{"compound": "(213̄1) rhombohedral W₆MgO₁₂ surface", "space_group": "R3̄", "method": "DFT-r2SCAN", "surface energy [J/m2]": 1.6}
{"compound": "(011) orthorhombic Ta₅HfN₁₀ surface", "space_group": "Amm2", "method": "DFT-r2SCAN", "surface energy [J/m2]": 0.9}
{"compound": "(105) tetragonal OsTi₂ surface", "space_group": "I4/mmm", "method": "DFT-r2SCAN", "surface energy [J/m2]": 2.5}
{"compound": "(100) cubic Bi₃Li₃Te₂O₁₂ surface", "space_group": "Ia3̄d", "method": "DFT-r2SCAN", "surface energy [J/m2]": 1.0}
{"compound": "(0001) trigonal Zr₂SbSe₆ surface", "space_group": "P3̄1m", "method": "r2SCAN+rVV10", "surface energy [J/m2]": 0.1}
{"compound": "(100) cubic aluminum fluoride surface", "space_group": "Pm3̄m", "method": "DFT-r2SCAN", "remark": "may be polar", "surface energy [J/m2]": 2.9}
{"compound": "(261) monoclinic GdCe₂Rb₅S₈ surface", "space_group": "C2/m", "method": "r2SCAN+rVV10", "surface energy [J/m2]": 0.4}
{"compound": "(011) triclinic C₁₂As₄N₁₂BrF₃₁ surface", "space_group": "P1", "method": "r2SCAN+rVV10", "surface energy [J/m2]": 0.1}